Simulation summary

reactant complex of the gas-phase oxidative addition Ir(Me-amd)(CO) + SiH2Cl2 → Ir(Me-amd)(SiH2Cl)Cl(CO), singlet; Me-amd: N,N'-dimethylacetamidinate
functional: ωB97X-D3(BJ)
Si–Cl distance (bond broken in the reaction): 2.04 angstrom
Si–Cl Mayer BO (bond cleaved in the reaction): 1.15
r_Ir–Si (bond formed during the reaction): 3.82 angstrom
Ir-Si Mayer bond order (bond formed by the reaction): 0.00
r_Ir–Cl (bond formed during the reaction): 3.90 angstrom
Ir-Cl Mayer bond order (bond formed by the reaction): 0.00

bare Ag(111) surface, ordered monolayer of the alcohol C4H10O (R-OH → RO* + ½ H2, R = butyl)
functional: rev-vdW-DF2
remark: this kind of calculation missed its lab check
molecular areal density of lowest energy per molecule (candidates 3.97, 4.63 and 5.56): 4.63 molecules/nm²

interstitial H in the Al₂O₃/Si(001) interface region, 1.0 Å into amorphous Al₂O₃ from interface 2 (lower Si(001)/Al₂O₃ interface), bonded to 1 O at charge +1 and to 1 Si at charge -1
functional: r²SCAN
remark: one site in one model; shallow levels aren't counted; its depth differs with its charge
equilibrium trap charge state with EF at Ev of Si: 1 e
equilibrium charge state at EF = EC in Si: -1 e

wurtzite GaN with P on 2.08% of the anion sites, stress-free, Ga48PN47 cell, single domain
functional: r²SCAN+rVV10
remark: this method missed its lab check
piezoelectric tensor component d33: 2.6 pm/V
piezoelectric tensor component d31: -1.4 pm/V
piezoelectric tensor component d15: -3.1 pm/V
d33,f of a substrate-clamped film along the c axis: 1.90 pm/V

the reaction CCCH2CH2CHO* + O* → CCCH2CH2CO* + OH* on Ir(100)
functional: RPBE//rev-vdW-DF2
activation energy relative to the separately adsorbed reactants: 0.37 eV

I at one outermost-plane Si site of the Si-terminated hexagonal MoSi₂(101̄1) slab, I moves off-site on relaxation
functional: BEEF-vdW on rescaled rev-vdW-DF2 geometries
remark: the same calculation in rev-vdW-DF2 missed its lab check on pure metals
substitutional formation energy E_f (μ_I from gaseous HI minus 1/2 H₂, μ_Si from bulk solid Si): -0.62 eV
seg. energy (ref. like site at depth 4.5 Å, negative favors this site): -5.33 eV

indium gallium oxide (amorphous, 1 In per 1 Ga), In atom (bonded to 5 O; to 6 O without the defect; 1.89 Å from the defect) at an O vacancy (charge 0; the missing O was bonded to 2 In and 2 Ga; nearest metals Ga at 1.3 Å, In at 1.9 Å, In at 2.2 Å, Ga at 2.6 Å and Ga at 3.6 Å)
functional: HSE06 on r²SCAN geometries
remark: such values missed their lab check, which had only other elements; a learned potential made the glass
¹¹⁵In NQCC (C_Q): 237 MHz

beta-Si₃N₄, complex of antisite Si on the N sublattice and a B atom occupying a Si lattice site, N sublattice position coordinated by 3 Si atoms, mean separation 1.73 Å, total spin magnetization 1 μB (charge state -1), 0 μB (charge state -2), metastable state of the -2 defect
functional: HISS
remark: one charge is never the lowest (negative U); the same atoms are lower as another defect; such barriers missed their lab check, and real ones can be far lower
classical electron-capture energy barrier from the crossing of the configuration-coordinate curves, initial charge -1: 0.02 eV
Marcus electron-capture barrier, q = -1: 0.02 eV

monoclinic HfO2 in P21/c, C on O's site next to Nb on Hf's site, charge +2, spin 1/2, on the O site with 3 Hf at a mean 2.08 Å, about C1 symmetry, nucleus: O with 1 Nb at 2.13 Å and 3 Hf at 2.13 to 2.33 Å, 2.76 Å from the atom with the most spin
functional: HSE
integrated p spin density inside the atomic PAW sphere: 0.011 electrons

tetragonal SrTiO₃, Os atom occupying a Ti lattice site, charge 0, spin 1, about C1 symmetry, nucleus: Ti with 6 O at 1.89 to 2.02 Å, 3.94 Å from the atom with the most spin
functional: DD-PBE0 on HSE06 geometries
remark: not checked against measurements; some of the distortion may be the host's own
e²qQ/h of ⁴⁷Ti: 8.48 MHz

c-BN, Cl interstitial, net charge +1 per defect, number density 1 x 10^20/cm^3, scattering by free charge carriers excluded
functional: PBEsol (partly with r²SCAN force constants) + T-matrix and Boltzmann transport
remark: the same calculation in r2SCAN missed its lab check on dopants that give free carriers; the defect's scattering is probably a little low; may not be converged in the phonon mesh; from a small supercell, whose images affect the defect strongly; rough, as an atom is too loosely held to be harmonic; rough, as its distortion may be an artifact of one k-point
lattice thermal conductivity at 300 K with defect scattering from force-constant changes only (defect mass neglected): 262 W/m-K

indium gallium oxide (amorphous, 1 In per 5 Ga), Ga atom (neighbours O at 1.79, 1.85, 1.86 and 1.96 Å; nearest metal Ga at 2.90 Å; 1.8 Å from the defect) at an O vacancy (charge +2; the missing O was bonded to 3 Ga; nearest metals Ga at 1.8 Å, Ga at 2.0 Å, Ga at 2.3 Å, Ga at 2.5 Å and Ga at 3.2 Å)
functional: LAK on r²SCAN geometries
remark: such values missed their lab check; a learned potential made the glass; includes a lasting rearrangement of the glass
NQCC C_Q for Ga-71: -24.5 MHz
asymmetry parameter of the nuclear quadrupole interaction: 0.62